DFT results

According to DFT-PBEsol, Cu at the Ir(111)/N-terminated wurtzite AlN(0001̄) coincidence interface (1 solute per 0.77 nm², 4:3 surface unit cell match, twist angle 30°, AlN strain 1% and 1%) (remark: the same calculation in r2SCAN missed its lab check; an idealized interface, with no sites tried inside the AlN; the fracture surfaces are metastable) has a Rice-Wang strengthening energy per solute atom (positive = strengthening, negative = embrittling), solute remaining on the Ir surface of -1.29 eV. According to DFT-PBEsol, Si substituting for Ru at the coincidence interface of RuAl(110) with Si-terminated 3C-SiC(111) (one solute atom per 1.64 nm², matched at 13:20 surface cells, rotated by 16.1°, SiC strained by 0.8% and -1.3%) (remark: the same calculation in r2SCAN missed its lab check; an idealized interface, with no sites tried inside the SiC; includes a transfer of charge that parted faces wouldn't have) has a change in ideal work of separation per segregant atom, Rice-Wang thermodynamic model, segregant on the SiC fracture surface (negative if embrittling) of -0.57 eV. According to DFT-PBEsol, cobalt impurity at the CSL Σ9 (221)[11̄0] symmetric tilt boundary in fcc iridium (1 solute atom per 0.89 nm²) (remark: only its sign in r2SCAN was checked against measurements) has a ΔW_sep per solute atom (Rice-Wang), solute at the most stable site of either fracture surface, negative for embrittlement of -0.22 eV. According to RPBE, Ta substituting for Si at the (211) twin boundary in C11b WSi2 (one solute atom per 0.85 nm²) (remark: not checked against measurements) has a ΔW_sep per solute atom (Rice-Wang), solute at the most stable site of either fracture surface, negative for embrittlement of 0.59 eV. According to DFT (r2SCAN), Al-site Co at the commensurate NiAl(110)/TaN(0001) heterointerface, with TaN in the WC structure type and Ta-terminated (1 solute per 1.51 nm², 13:20 surface unit cell match, twist angle 16.1°, TaN strain 1.5% and -0.6%) (remark: this method missed its lab check; an idealized interface, with no sites tried inside the TaN; the host has moments that may be an artifact; its electronic state is unsure; the conductor would break within itself first) has a change in ideal work of separation per segregant atom, Rice-Wang thermodynamic model, segregant on the TaN fracture surface (negative if embrittling) of 1.95 eV and a change in work of separation per unit area, solute on the TaN fracture surface of 0.21 J m-2. According to DFT-PBEsol, Ge on Al sites at the (211) twin boundary in θ-CuAl₂ (1 solute atom per 0.74 nm²) (remark: not checked against measurements) has a ΔW_sep per solute atom (Rice-Wang), solute at the most stable site of either fracture surface, negative for embrittlement of -0.34 eV. According to DFT (r2SCAN), interstitial B at the coincidence interface of Pnma NiSi(010) with Ta-terminated WC-type TaN(0001) (one solute atom per 1.42 nm², matched at 5:19 surface cells, rotated by 7.4°, TaN strained by 3.5% and -3%) (remark: this method missed its lab check; an idealized interface, with no sites tried inside the TaN; the host has moments that may be an artifact; the conductor would break within itself first) has a change in ideal work of separation per segregant atom, Rice-Wang thermodynamic model, segregant on the NiSi fracture surface (negative if embrittling) of -0.14 eV and a change in work of separation per unit area, solute on the NiSi fracture surface of -0.02 J m-2. According to RPBE, Ti substituting for Mo at the coincidence interface of tetragonal MoSi2(110) with Ti-terminated TiN(111) (1 solute per 0.71 nm², 4:9 surface unit cell match, twist angle 0.1°, TiN strain 0.9% and 0.6%) (remark: the same calculation in r2SCAN missed its lab check; an idealized interface, with no sites tried inside the TiN; the conductor would break within itself first) has a change in ideal work of separation per segregant atom, Rice-Wang thermodynamic model, segregant on the MoSi₂ fracture surface (negative if embrittling) of -0.64 eV. At the DFT-PBEsol level, interstitial fluorine (F) at the coincident interface between Ru(0001) and tetragonal MoSi₂(110) (one solute atom per 1.24 nm², with Ru strained 1.6% and 1.3% to fit a 7:19 surface-cell match at 4.2° rotation) (remark: the same calculation in r2SCAN missed its lab check; an idealized interface, with no sites tried inside the Ru; the conductor would break within itself first) shows a change in ideal work of separation per segregant atom, Rice-Wang thermodynamic model, segregant on the MoSi₂ fracture surface (negative if embrittling) of -4.03 eV. According to RPBE, substitutional Ag on the Rh site at the Σ3 (112)[11̄0] symmetric tilt grain boundary of CsCl-type RhAl (1 solute atom per 0.87 nm²) (remark: not checked against measurements) has a ΔW_sep per solute atom (Rice-Wang), solute at the most stable site of either fracture surface, negative for embrittlement of -1.03 eV. According to DFT (r2SCAN), N at the coincidence interface of Rh(111) with bcc Ta(110) (one solute atom per 0.75 nm², with Ta strained -0.4% and -2.4% to fit a 6:5 surface-cell match at 19.5° rotation) (remark: this method missed its lab check; an idealized interface, with no sites tried inside the Ta; the host has moments that may be an artifact; the conductor would break within itself first) has a Rice-Wang strengthening energy per solute atom (positive = strengthening, negative = embrittling), solute remaining on the Ta surface of -1.12 eV and a segregation-induced change in ideal work of fracture per unit area, solute ending up on the Ta fracture surface of -0.24 J m-2. At the DFT-PBEsol level, Sb substituting for Si at the metastable coincidence interface between tetragonal MoSi₂(110) and O-terminated α-quartz SiO₂(0001) (1 solute per 1.59 nm², 9:7 surface unit cell match, twist angle 19°, SiO₂ strain 4.4% and 4%) (remark: the same calculation in r2SCAN missed its lab check; an idealized interface, with no sites tried inside the SiO2; the partner has distorted; the clean interface may be only metastable; the conductor would break within itself first; the fracture surfaces are metastable; the bare oxygen-rich face may have a lower form) shows a change in ideal work of separation per segregant atom, Rice-Wang thermodynamic model, segregant on the MoSi₂ fracture surface (negative if embrittling) of -1.53 eV. At the DFT (r2SCAN) level, As_Si at the coincidence-site-lattice interface between Si-terminated NiSi₂(111) and O-terminated α-quartz SiO₂(0001) (1 solute per 0.88 nm², 7:4 surface unit cell match, twist angle 19.1°, SiO₂ strain 2.4% and 2.4%) (remark: this method missed its lab check; an idealized interface, with no sites tried inside the SiO2; the partner has distorted; the conductor would break within itself first; the bare oxygen-rich face may have a lower form) shows a change in ideal work of separation per segregant atom, Rice-Wang thermodynamic model, segregant on the NiSi₂ fracture surface (negative if embrittling) of -0.80 eV and a change in work of separation per unit area, solute on the NiSi₂ fracture surface of -0.15 J m-2. At the DFT (r2SCAN) level, Ti segregant at the N-terminated Ir(111)/TiN(111) coincidence interface (1 solute per 1.02 nm², 16:13 surface unit cell match, twist angle 13.9°, TiN strain 0.8% and 0.8%) (remark: this method missed its lab check; an idealized interface, with no sites tried inside the TiN) shows a change in ideal work of separation per segregant atom, Rice-Wang thermodynamic model, segregant on the TiN fracture surface (negative if embrittling) of 0.65 eV and a change in work of separation per unit area, solute on the TiN fracture surface of 0.10 J m-2. At the RPBE level, P at the coincidence boundary between Cu (111) and 3C-SiC (1̄1̄1̄) terminated by C (1 solute per 0.72 nm², 13:9 surface unit cell match, twist angle 13.9°, SiC strain -1.4% and -1.4%) (remark: the same calculation in r2SCAN missed its lab check; an idealized interface, with no sites tried inside the SiC) shows a Rice-Wang strengthening energy per solute atom (positive = strengthening, negative = embrittling), solute remaining on the Cu surface of -0.03 eV. At the DFT-PBEsol level, As segregated at the Σ5 (310)[001] symmetric tilt grain boundary in bcc Mo (1 solute atom per 0.78 nm²) (remark: only its sign in r2SCAN was checked against measurements) shows a Rice-Wang change in work of separation per solute atom, solute left in its as-cleaved position (negative if embrittling) of -1.90 eV.